Computed values

The etch step (*Si)(*SiH)2Si• + PF5(g) → (*Si)(*SiH)2SiF + PF4(g) (the dangling bond taking F from PF5) on Si(110), with one H on each top Si atom (1.25 nm² cell) was studied in transition-state theory on RPBE//r2SCAN+rVV10 (remark: r2SCAN+rVV10 missed its lab check on barriers; semilocal DFT tends to lower or remove radicals' barriers), where its log10 reaction rate (s⁻¹ per free site, from gas, 1 Torr, 25 °C) equals -14.5, its log10 reaction rate (s⁻¹ per free site, from gas, 1 Torr, 250 °C) equals -7.7 and its log10 reaction rate (s⁻¹ per free site, from gas, 1 Torr, 600 °C) equals -3.9.
Within rev-vdW-DF2//r2SCAN+rVV10, the reaction O-H* + SiMeCl3 → O-SiMeCl2* + HCl (first ligand exchange) on hydroxylated monoclinic HfO2(-111), with 2.3 terminal OH and 2.3 bridging OH per nm² (slab area 1.31 nm² per cell) (remark: not checked against measurements; that state lies past the path's highest saddle) is found to have a reactant Ead (negative for exothermic adsorption) of -1.12 eV.
Within r2SCAN on r2SCAN+rVV10 geometries, a Cl atom (in Cl4W; bonded to W, and to Ni of the surface; Cl-W 2.31 Å, Cl-surface Ni 2.29 Å) of reacted WCl5 (split into Cl4W (on Ni and Si) and Cl (on Si)) on bare NiSi(010), in the setting Pnma, whose b is the shortest axis (coverage 0.89 per nm²) (remark: the thin slab distorts; the surface is metastable, as it has a lower form; other products may be lower) is found to have a Cl Bader charge (ground state) of -0.52 e, a Bader charge on Cl in the core-hole state, including the charge of the hole of -0.03 e and a ΔN_Bader of the adsorbate (core-hole state minus ground state, overestimates charge transfer) of 0.74.
Within rev-vdW-DF2 on r2SCAN+rVV10 geometries, the reaction P-O + HCl → P-Cl + H-O of one molecule with one P-O bond in borophosphosilicate glass with a 3:2:14 molar ratio of boron to phosphorus to silicon (model composition Si28B6P4O75) (one 1.58 Å bond screened for low product energy, nearest neighbours 4 O for the attacked P and 1 P plus 1 Si for the leaving O, whose bond angle is 122°) (remark: the same calculation in r2SCAN+rVV10 missed its lab check on reaction energies; the glass is a bond-switching model; other bonds change too; the molecule splits at another bond first) is found to have an overall reaction energy from the free gas molecule and guest-free glass to the product (negative if downhill) of -0.03 eV.
Germanium substituting for zirconium adjacent to niobium substituting for zirconium in baddeleyite (ZrO2) (charge 0, spin 1/2, about C1 symmetry, nucleus: Nb with 7 O at 1.94 to 2.30 Å, part of the defect, 3.88 Å from the atom with the most spin) was studied in DD-PBE0 on HSE06 geometries (remark: transition-metal guests' couplings missed their lab check; this charge is never the stable one), where its isotropic hyperfine parameter a(⁹³Nb) equals -8.73 MHz and its anisotropic hyperfine constant b of ⁹³Nb (A∥ = a + 2b) equals 1.94 MHz.
Y on W's site beside an adatom of H in free-standing monolayer 2H-WS2 was studied in rev-vdW-DF2 (remark: the same atoms are lower as another defect; not checked against measurements), where its formation energy when neutral (from hcp Y, H2 gas and bcc W) equals 1.14 eV.
Within optB86b-vdW on r2SCAN geometries, osmium substituting for carbon in C1 N1 Ti2 in #141 (ordered alloy) (remark: not checked against measurements) is found to have an Os impurity formation energy, referenced to bulk Os and diamond of 7.70 eV.
Within PBEsol on r2SCAN+rVV10 geometries, F in place of N at the 180° domain wall on (21-30) in wurtzite GaN (an IDB* with a kink every 2½ cells, whose step moves those kinks, charge +2, one defect per 87 Å² of wall) (remark: not checked against measurements; uncorrected for its images' field, which can attract the wall) is found to have an energy barrier for the DW to step through the point defect, easy direction of motion of 0.665 eV, a migration barrier for the domain-wall step through the defect, harder direction of 0.670 eV, an overall activation energy for the domain wall to cross the defect, easier direction of 1.434 eV and an overall DW propagation barrier across the defect site (harder direction) of 1.518 eV.
Within B3LYP-D4/C-PCM with no outer waters, the [Ti(C6H4O2)2(OH)2]²⁻ dianion in the aqueous phase (distorted octahedral, singlet, ligand bound by 4 phenolic O; ligand, in any protonation state: catecholate) is found to have a max. harmonic vib. freq. of 3809 cm⁻¹.
Within r2SCAN+rVV10, SiHMe3 adsorbed on hydroxylated bixbyite Y2O3(111), with 3.1 bridging OH per nm² (coverage 0.52 per nm², reacted: split into SiC3H9 (on O) and H (on Y), 1 Si-H bond opened) (remark: not checked against measurements; other products may be lower) is found to have a reactive chemisorption energy, gas-phase reference (negative = exothermic) of -1.29 eV.
Within HSE06 on r2SCAN geometries, a Zn atom (bonded to 4 O; 3.51 Å from the defect) at an O vacancy with two H 4.1 and 4.2 Å away (charge 0; as two H on metals; the missing O was bonded to 4 In; the metals nearest to the vacant site are In at 2.3 Å, In at 2.6 Å, In at 2.6 Å, In at 2.8 Å and Zn at 3.0 Å) in amorphous In-Zn oxide (In:Zn = 1:2) (remark: such values missed their lab check; a learned potential made the glass) is found to have a C_Q(⁶⁷Zn) of 33.0 MHz.
Ge on Pd's site at the 1/2⟨110⟩ edge dislocation in Pd in #225 (b = 1/2⟨110⟩, line direction ⟨112⟩, slip plane (111), defect spacing of 9.5 Å along the line) was studied in GGA-PBEsol, where its Ge nearest-neighbour distance in bulk equals 2.71 Å and its net charge on the germanium atom from Löwdin population analysis, in the bulk equals -0.33 e.
An O atom (bonded to 3 In and 1 Zn at 2.02 to 2.39 Å) in amorphous ternary oxide containing indium and zinc in a mole ratio of 1 to 1 (defect-free quenched configuration #7) was studied in r2SCAN with semicore states (remark: such values missed their lab check; a learned potential made the glass), where its electric quadrupole coupling constant C_Q of the O-17 nucleus equals -2.36 MHz.
An O atom (bonded to 1 In and 3 Zn; 3.93 Å from the defect) at interstitial H (charge +1; as a hydroxyl; nearest metals Zn at 2.2 Å, Zn at 2.3 Å, Zn at 2.4 Å, Zn at 2.5 Å and Zn at 2.6 Å) in amorphous In-Zn oxide (In:Zn = 1:5) was studied in LAK on r2SCAN geometries (remark: such values missed their lab check; a learned potential made the glass), where its electric quadrupole coupling constant C_Q of the O-17 nucleus equals 0.40 MHz.
Within PBE0-D3(BJ)//ωB97X-D3(BJ), the reactant complex of the gas-phase abstraction Rh(EtCp)(chd) + CH3 → Rh(cyclo[C(CHCH3)CHCHCHCH])(chd) + CH4 (doublet; chd: 1,3-cyclohexadiene) (remark: not checked against measurements) is found to have a relative enthalpy ΔH at 298 K (isolated reactants taken as zero) of -5.7 kJ/mol.
P substituting for Ir at the coincidence interface of IrAl(110) with Ta-terminated WC-type TaN(0001) (solute at the most open of the Ir sites, 1.14 nm² of interface per solute, matching 9:16 surface unit cells, rotated 5.9°, TaN at -0.4% and -4.2% strain) was studied in r²SCAN (remark: not checked against measurements; an idealized interface, with no sites tried inside the TaN), where its segregation energy from substitutional solution in the IrAl bulk (negative when the solute is bound) equals -2.09 eV.